Computed values

* antiperovskite La3InO (Pm-3m), (100) surface: r2SCAN meta-GGA specific surface energy 0.90 J m⁻²
* F3 K1 Pb1 (Pnma, no. 62): HSE06 hybrid DFT formation energy -2.55 eV per atom
* Cu2 Ni1 Sr3 (Pnma, no. 62), (101)-oriented surface, without spin polarization: r2SCAN meta-GGA specific surface energy 0.60 J m⁻²
* CoN2 (Pnnm), (101) surface, slab: large: r2SCAN meta-GGA F adsorption energy (r2SCAN) -0.04 eV
* Cu2 La2 O5 (Pbam, no. 55): r2SCAN+U magnetization M 0.00 μB per atom
* Sr4Sb6O19 (Pn-3): r2SCAN meta-GGA modulus of rigidity 42 GPa, Young's modulus (Y) 113 GPa
* Ga2 Ge2 O1 Sr2 (P63/mmc, no. 194): r2SCAN+rVV10 crystal density 5.28 g/cm3, formation energy ΔEcp relative to the most competing phases 38 meV/atom, cohesion energy 4.14 eV per atom
* Nb2GeC MAX phase (P63/mmc), neutral Ge vacancy: r2SCAN meta-GGA change in net magnetic moment per vacancy 0.00 μ_B
* Cu15TaNb4S20 (P-4): r2SCAN meta-GGA crystal density 4.33 g/cm3, formation energy ΔEcp relative to the most competing phases 0 meV/atom, cohesion energy 4.48 eV per atom
* Li5 Nb8 O16 (P-3m1, no. 164): r2SCAN meta-GGA (remark: the magnetic order is undecided) magnetization M 0.04 μB per atom
* Ga1 Ge1 Ni3 Si4 (P3m1, no. 156), (10-12)-oriented surface, without spin polarization: r2SCAN meta-GGA specific surface energy 1.21 J m⁻²
* NaCu3S2 (Fd-3m): r2SCAN+rVV10 atomic volume 16.8 A^3/atom
* P2 Si1 Zn1 (P-4m2, no. 115): r2SCAN meta-GGA atomic volume 18.9 A^3/atom
* Cs6ZnAs2Te (R-3m): r2SCAN+rVV10 crystal density 3.91 g/cm3, formation energy ΔEcp relative to the most competing phases 7 meV/atom, cohesion energy 2.28 eV per atom
* Mo1 O7 Sn1 Ti1 (P21/c, no. 14): r2SCAN+rVV10 modulus of rigidity 45 GPa, Young's modulus (Y) 117 GPa
* Ag5 Hf12 Os6 Re3 (Cmmm, no. 65): r2SCAN meta-GGA crystal density 15.90 g/cm3, formation energy ΔEcp relative to the most competing phases 12 meV/atom, cohesion energy 6.70 eV per atom, density of states at the Fermi energy 0.31 per eV per atom